DFT results

Q: What does r2SCAN meta-GGA give for CrZrHfN3 in P3m1?
A: The net magnetic moment is 0.00 μB/atom.

Q: What does GFN1-xTB (tight binding) give for α-PbO2-type TiO2 ((001) in-plane biaxial strain of -0.5%)?
A: The energy relative to the unstrained cell is 0.350 meV/atom and the mean in-plane stress, positive in tension is -1.212 GPa.

Q: What does LDA (VWN) give for La4Y2O9 in C2/m (P = 15 GPa)?
A: The mean electron effective mass is 1.12 m_e.

Task: estimate the PET-MAD-S 1.6 (machine-learned potential) result for PbHfO2S in P4/mmm (P = 6 GPa).
Answer: volume 16.6 Å³/atom

Task: estimate the DFT (PBE) result for SnGe5Se2Te4 in Cm.
Answer: shortest distance from Sn to its first shell of neighbours 2.839 Å and longest distance from Sn to its first shell of neighbours 3.340 Å

Q: What does DFT (PBE) give for MnCoSn2 in P2/m (remark: doubtful: it includes the strain energy of another functional's geometry)?
A: The formation energy is -0.03 eV/atom.

Task: estimate the PBE+D3(BJ) result for AlBiO3 in R-3.
Answer: lattice constant a 5.029 Å, mean distance to the nearest neighbour 1.947 Å, shortest distance from Bi to its first shell of neighbours 2.100 Å and longest distance from Bi to its first shell of neighbours 2.100 Å

Task: estimate the PET-MAD-S 1.6 (machine-learned potential) result for Li3In in I4/mmm (using the Li3Al cell parameters) (remark: without LO-TO splitting).
Answer: highest zone-center phonon frequency 396 cm-1